Computed values

r²SCAN+rVV10 gives monoclinic P21/c Hf₀.₅Zr₀.₅O₂ doped with 6.25% Ti on the cation sites (cell and ions relaxed to zero stress, single Hf₁₅Zr₁₅Ti₂O₆₄ SQS cell) a direction-averaged clamped-strain static permittivity of 19.7, a lowest principal static κ at fixed strain of 15.7, an intermediate principal static dielectric constant (strain-clamped) of 20.7 and a highest principal static relative permittivity at constant strain of 22.7.

r2SCAN gives monoclinic (P21/c) HfO2 (clamped to the polar phase's (001) plane at 0% biaxial strain, in its own lowest orientation) (remark: not checked against measurements) a direction-averaged clamped-strain static permittivity of 17.7, a static ε^S33 in the film frame, long axis along the normal and twofold axis in the plane of 14.9, a mean optical dielectric constant of 4.58, a lowest principal static κ at fixed strain of 14.5, an intermediate principal static dielectric constant (strain-clamped) of 19.0 and a highest principal static relative permittivity at constant strain of 19.6.

r²SCAN+rVV10 gives monoclinic (P21/c) ZrO₂ with Ge on 6.25% of cation sites, the dopants filling adjacent cation planes in turn, normal to the polar phase's b axis (Zr₃₀Ge₂O₆₄ supercell, cell shape and volume relaxed to zero stress) a direction-averaged clamped-strain static permittivity of 19.3, a lowest principal static κ at fixed strain of 16.3, an intermediate principal static dielectric constant (strain-clamped) of 19.8 and a highest principal static relative permittivity at constant strain of 21.7.

r²SCAN+rVV10 predicts that Hf₀.₅Zr₀.₅O₂ in the polar orthorhombic Pca2_1 structure with Sc replacing 6.25% of the cations and O vacancies on 1.56% (compensating) and 3.12% (uncompensated) of the O sites (cell and ions relaxed to zero stress, single Hf₁₅Zr₁₅Sc₂O₆₁ SQS cell) (remark: not checked against measurements) has a direction-averaged clamped-strain static permittivity of 23.1, a mean optical dielectric constant of 5.25, an εaa(0) at fixed strain, a being the long axis of 20.0, a b-axis static k value at fixed strain of 24.1 and an εcc(0) at fixed strain, c being the polar axis of 25.1.

r²SCAN+rVV10 predicts that the P21/c monoclinic phase of HfO₂ with Sr dopants at 6.25% of cation sites and charge-neutralizing O vacancies at 3.12% of sites (cell and ions relaxed to zero stress, single Hf₃₀Sr₂O₆₂ SQS cell) has a direction-averaged clamped-strain static permittivity of 17.6, a lowest principal static κ at fixed strain of 15.0, an intermediate principal static dielectric constant (strain-clamped) of 18.5 and a highest principal static relative permittivity at constant strain of 19.3.

LDA predicts that polar orthorhombic (Pca21) ZrO₂ with Sc on 6.25% of the cation sites and compensating vacancies on 1.56% of the O sites ((001) epitaxial film, -1% biaxial strain, alloy modeled by one Zr₃₀Sc₂O₆₃ SQS) (remark: not checked against measurements) has a direction-averaged clamped-strain static permittivity of 23.9, a film k value (static, out-of-plane, fixed strain) of 26.5, a mean optical dielectric constant of 5.44, an εaa(0) at fixed strain, a being the long axis of 20.3, a b-axis static k value at fixed strain of 24.9 and an εcc(0) at fixed strain, c being the polar axis of 26.5.

LDA gives monoclinic (P21/c) Hf0.5Zr0.5O2 with Gd on 3.12% of the cation sites, Ga on 3.12% of the cation sites and compensating vacancies on 1.56% of the O sites (stress-free, one quasi-random Hf15Zr15GdGaO63 cell) a direction-averaged clamped-strain static permittivity of 18.6, a lowest principal static κ at fixed strain of 15.7, an intermediate principal static dielectric constant (strain-clamped) of 19.4 and a highest principal static relative permittivity at constant strain of 20.6.

PBEsol gives TiO₂ (anatase, 8 f.u.) with Al on 2 of the Ti sites and 2 Li in interstitial positions (minimum-energy configuration among those examined, no residual stress, sp. gr. P4̄m2, anatase parent-cell axes (a ≤ b), monodomain at constant strain and 0 K) (remark: the same calculation in r2SCAN+rVV10 missed its lab check) a mean static relative permittivity of 97.1, an a-axis static dielectric constant of 133, a b-axis static dielectric constant of 133 and a c-axis static dielectric constant of 25.4.

r²SCAN+rVV10 predicts that Sc,Nb-codoped polar orthorhombic ZrO₂ (Pca2₁) with 6.25% Sc and 6.25% Nb on the cation sites (cell and ions relaxed to zero stress, single Zr₂₈Sc₂Nb₂O₆₄ SQS cell) has a direction-averaged clamped-strain static permittivity of 25.8, an εaa(0) at fixed strain, a being the long axis of 22.0, a b-axis static k value at fixed strain of 27.7 and an εcc(0) at fixed strain, c being the polar axis of 27.6.

PBEsol gives the Ruddlesden-Popper form of Sr₅Ti₄O₁₃ (stress-free, space group Ccc2, the ideal Ruddlesden-Popper cell's axes a ≤ b, single domain at 0 K and fixed strain) (remark: the same calculation in r2SCAN+rVV10 missed its lab check; a very soft mode makes the permittivity uncertain along one axis; functionals disagree over twofold along one direction; functionals disagree on whether it's polar; the soft mode is very sensitive to the pseudopotentials; the cell is polar, so this may be a frozen ferroelectric's response) a mean static relative permittivity of 940, an a-axis static dielectric constant of 1390, a b-axis static dielectric constant of 1390 and a c-axis static dielectric constant of 51.2.

r2SCAN gives the P21/c monoclinic phase of HfO₂ with Er dopants at 6.25% of cation sites and charge-neutralizing O vacancies at 1.56% of sites (Hf₃₀Er₂O₆₃ SQS supercell, one configuration, matched to the polar phase's (001) plane at +2% biaxial strain, own lowest-energy orientation) (remark: not checked against measurements) a direction-averaged clamped-strain static permittivity of 17.4, a clamped out-of-plane static permittivity, with the long and twofold axes both in the film plane of 19.5, a mean optical dielectric constant of 4.47, a lowest principal static κ at fixed strain of 15.0, an intermediate principal static dielectric constant (strain-clamped) of 17.6 and a highest principal static relative permittivity at constant strain of 19.5.

LDA predicts that the P21/c monoclinic phase of Hf₀.₅Zr₀.₅O₂ with Lu dopants at 6.25% of cation sites and charge-neutralizing O vacancies at 1.56% of sites (Hf₁₅Zr₁₅Lu₂O₆₃ SQS supercell, one configuration, matched to the polar phase's (001) plane at +2% biaxial strain, own lowest-energy orientation) (remark: not checked against measurements) has a direction-averaged clamped-strain static permittivity of 18.0, a clamped out-of-plane static permittivity, with the long and twofold axes both in the film plane of 20.3, a mean optical dielectric constant of 5.05, a lowest principal static κ at fixed strain of 15.4, an intermediate principal static dielectric constant (strain-clamped) of 18.4 and a highest principal static relative permittivity at constant strain of 20.3.

r²SCAN+rVV10 predicts that monoclinic P21/c HfO₂ doped with 37.5% Ti on the cation sites (cell and ions relaxed to zero stress, single Hf₂₀Ti₁₂O₆₄ SQS cell) has a direction-averaged clamped-strain static permittivity of 23.5, a lowest principal static κ at fixed strain of 17.2, an intermediate principal static dielectric constant (strain-clamped) of 24.0 and a highest principal static relative permittivity at constant strain of 29.3.

LDA gives monoclinic P21/c Hf₀.₅Zr₀.₅O₂ doped with 6.25% Ce on the cation sites (Hf₁₅Zr₁₅Ce₂O₆₄ SQS supercell, one configuration, matched to the polar phase's (001) plane at +1% biaxial strain, own lowest-energy orientation) (remark: not checked against measurements) a direction-averaged clamped-strain static permittivity of 19.9, a static ε^S33 in the film frame, long axis along the normal and twofold axis in the plane of 16.5, a mean optical dielectric constant of 5.32, a lowest principal static κ at fixed strain of 16.2, an intermediate principal static dielectric constant (strain-clamped) of 21.1 and a highest principal static relative permittivity at constant strain of 22.4.

r²SCAN+rVV10 predicts that orthorhombic HfO₂ (Pca21, No. 29) with 12.5% of its cations replaced by Al, one (001) cation plane being filled before the adjacent one is started, and 3.12% of its O sites left vacant to balance the charge (Hf₂₈Al₄O₆₂ supercell, cell shape and volume relaxed to zero stress) has a direction-averaged clamped-strain static permittivity of 21.5, an εaa(0) at fixed strain, a being the long axis of 18.5, a b-axis static k value at fixed strain of 23.5 and an εcc(0) at fixed strain, c being the polar axis of 22.7.

LDA gives polar orthorhombic (space group No. 29) ZrO₂ co-substituted with La (3.12% of cation sites) and Y (3.12% of cation sites) plus compensating O-site vacancies (1.56% of O sites) (cell and ions relaxed to zero stress, single Zr₃₀LaYO₆₃ SQS cell) a direction-averaged clamped-strain static permittivity of 25.1, an εaa(0) at fixed strain, a being the long axis of 21.7, a b-axis static k value at fixed strain of 26.3 and an εcc(0) at fixed strain, c being the polar axis of 27.3.

PBEsol predicts that the P21/c monoclinic phase of Hf₀.₇₅Zr₀.₂₅O₂ with Ga dopants at 6.25% of cation sites and charge-neutralizing O vacancies at 1.56% of sites (cell and ions relaxed to zero stress, single Hf₂₃Zr₇Ga₂O₆₃ SQS cell) has a direction-averaged clamped-strain static permittivity of 18.7, a lowest principal static κ at fixed strain of 15.7, an intermediate principal static dielectric constant (strain-clamped) of 19.3 and a highest principal static relative permittivity at constant strain of 21.0.

LDA predicts that TiO₂ (anatase, 8 f.u. cell, 1 Zr in place of Ti) ((001) film at -2% biaxial strain, space group P2, the ideal anatase cell's axes a ≤ b, single domain at 0 K and fixed strain) (remark: the same calculation in r2SCAN+rVV10 missed its lab check; its symmetry isn't settled) has a mean static relative permittivity of 33.5, an out-of-plane static dielectric constant of 24.8, an a-axis static dielectric constant of 37.8, a b-axis static dielectric constant of 37.8 and a c-axis static dielectric constant of 24.8.

PBEsol gives monoclinic (P21/c) ZrO2 with Al on 9.38% of the cation sites and V on 9.38% of the cation sites (stress-free, one quasi-random Zr26Al3V3O64 cell) a direction-averaged clamped-strain static permittivity of 22.2, a lowest principal static κ at fixed strain of 17.6, an intermediate principal static dielectric constant (strain-clamped) of 23.6 and a highest principal static relative permittivity at constant strain of 25.6.

HSE06 predicts that monoclinic (P21/c) HfO2 with Y on 6.25% of the cation sites, Si on 3.12% of the cation sites and compensating vacancies on 1.56% of the O sites (stress-free, one quasi-random Hf29Y2SiO63 cell) has a direction-averaged clamped-strain static permittivity of 16.9, a lowest principal static κ at fixed strain of 14.6, an intermediate principal static dielectric constant (strain-clamped) of 16.9 and a highest principal static relative permittivity at constant strain of 19.2.

r²SCAN+rVV10 predicts that the tetragonal (P42/nmc) phase of ZrO₂ doped with La on 12.5% of cation sites, with 3.12% of the O sites vacant for charge compensation (Zr₂₈La₄O₆₂ SQS supercell, one configuration, matched to the polar phase's (111) plane at 0% biaxial strain, own lowest-energy orientation) (remark: this method missed its lab check; the tetragonal cell is distorted, and is tetragonal only on average) has a direction-averaged clamped-strain static permittivity of 40.7, a static relative permittivity perpendicular to the film plane, strain held fixed, 4-fold axis inclined about 55° to the normal of 35.7, a lowest principal static κ at fixed strain of 25.0, an intermediate principal static dielectric constant (strain-clamped) of 41.7 and a highest principal static relative permittivity at constant strain of 55.5.

HSE06 gives polar orthorhombic (space group No. 29) ZrO₂ co-substituted with Gd (6.25% of cation sites) and Ge (3.12% of cation sites) plus compensating O-site vacancies (1.56% of O sites) (cell and ions relaxed to zero stress, single Zr₂₉Gd₂GeO₆₃ SQS cell) a direction-averaged clamped-strain static permittivity of 26.9, an εaa(0) at fixed strain, a being the long axis of 21.4, a b-axis static k value at fixed strain of 27.6 and an εcc(0) at fixed strain, c being the polar axis of 31.6.

LDA predicts that polar orthorhombic (Pca21) ZrO₂ with Lu on 18.8% of the cation sites and compensating vacancies on 4.69% of the O sites (cell and ions relaxed to zero stress, single Zr₂₆Lu₆O₆₁ SQS cell) (remark: the polar phase is strongly distorted) has a direction-averaged clamped-strain static permittivity of 27.9, an εaa(0) at fixed strain, a being the long axis of 23.9, a b-axis static k value at fixed strain of 25.7 and an εcc(0) at fixed strain, c being the polar axis of 34.0.

PBEsol predicts that t-Hf₀.₅Zr₀.₅O₂ (space group P42/nmc) co-doped with 12.5% Y and 6.25% Ge on cation sites plus 3.12% compensating V_O per O site (cell and ions relaxed to zero stress, single Hf₁₃Zr₁₃Y₄Ge₂O₆₂ SQS cell) (remark: the same calculation in r2SCAN+rVV10 missed its lab check) has a direction-averaged clamped-strain static permittivity of 37.0, a lowest principal static κ at fixed strain of 33.5, an intermediate principal static dielectric constant (strain-clamped) of 36.5 and a highest principal static relative permittivity at constant strain of 41.1.

r2SCAN gives polar orthorhombic (Pca21) ZrO2 with uncompensated vacancies on 3.12% of the O sites ((111) film at +2% biaxial strain, Zr32O62 cell) (remark: not checked against measurements) a direction-averaged clamped-strain static permittivity of 28.5, a film k value (static, out-of-plane, fixed strain) of 27.2, a mean optical dielectric constant of 5.49, an εaa(0) at fixed strain, a being the long axis of 23.1, a b-axis static k value at fixed strain of 30.6 and an εcc(0) at fixed strain, c being the polar axis of 31.8.

LDA gives monoclinic (P21/c) Hf0.5Zr0.5O2 with Cd on 9.38% of the cation sites and compensating vacancies on 4.69% of the O sites (stress-free, one quasi-random Zr15Hf14Cd3O61 cell) a direction-averaged clamped-strain static permittivity of 18.6, a lowest principal static κ at fixed strain of 16.3, an intermediate principal static dielectric constant (strain-clamped) of 19.1 and a highest principal static relative permittivity at constant strain of 20.4.

LDA predicts that monoclinic (P21/c) HfO2 with Y on 18.8% of the cation sites and compensating vacancies on 4.69% of the O sites (stress-free, one quasi-random Hf26Y6O61 cell) has a direction-averaged clamped-strain static permittivity of 16.7, a lowest principal static κ at fixed strain of 14.9, an intermediate principal static dielectric constant (strain-clamped) of 17.1 and a highest principal static relative permittivity at constant strain of 18.1.

HSE06 predicts that monoclinic (P21/c) Hf0.5Zr0.5O2 with Te on 6.25% of the cation sites (stress-free, one quasi-random Hf15Zr15Te2O64 cell) has a direction-averaged clamped-strain static permittivity of 18.9, a lowest principal static κ at fixed strain of 16.3, an intermediate principal static dielectric constant (strain-clamped) of 19.8 and a highest principal static relative permittivity at constant strain of 20.6.

r²SCAN+rVV10 gives the P21/c monoclinic phase of ZrO₂ with Ca dopants at 9.38% of cation sites and charge-neutralizing O vacancies at 4.69% of sites (cell and ions relaxed to zero stress, single Zr₂₉Ca₃O₆₁ SQS cell) a direction-averaged clamped-strain static permittivity of 19.0, a lowest principal static κ at fixed strain of 16.6, an intermediate principal static dielectric constant (strain-clamped) of 19.6 and a highest principal static relative permittivity at constant strain of 20.8.

LDA gives (La, Li) co-doped SrTiO₃ perovskite (1 La and 1 Li on Sr sites per 8 f.u.) (lowest arrangement found, stress-free, space group Amm2, pseudocubic axes a ≤ b ≤ c, single domain at 0 K and fixed strain) (remark: the same calculation in r2SCAN+rVV10 missed its lab check; the cell is polar, so this may be a frozen ferroelectric's response; omits the quantum motion that keeps real SrTiO3 non-polar) a mean static relative permittivity of 88.2, an a-axis static dielectric constant of 127, a b-axis static dielectric constant of 69.0 and a c-axis static dielectric constant of 69.0.

LDA gives polar orthorhombic (Pca21) Hf₀.₅Zr₀.₅O₂ with Ti on 6.25% of the cation sites ((111) epitaxial film, +2% biaxial strain, alloy modeled by one Hf₁₅Zr₁₅Ti₂O₆₄ SQS) (remark: not checked against measurements) a direction-averaged clamped-strain static permittivity of 27.8, a film k value (static, out-of-plane, fixed strain) of 25.8, a mean optical dielectric constant of 5.45, an εaa(0) at fixed strain, a being the long axis of 23.3, a b-axis static k value at fixed strain of 30.7 and an εcc(0) at fixed strain, c being the polar axis of 29.5.

PBEsol predicts that tetragonal (P42/nmc) ZrO₂ with uncompensated O vacancies on 1.56% of the O sites (epitaxially matched to polar-phase (111) at 0% in-plane biaxial strain, oriented to minimize its own energy, Zr₃₂O₆₃ cell) (remark: the same calculation in r2SCAN+rVV10 missed its lab check) has a direction-averaged clamped-strain static permittivity of 52.5, a static relative permittivity perpendicular to the film plane, strain held fixed, 4-fold axis inclined about 55° to the normal of 53.0, a lowest principal static κ at fixed strain of 19.6, an intermediate principal static dielectric constant (strain-clamped) of 66.2 and a highest principal static relative permittivity at constant strain of 71.7.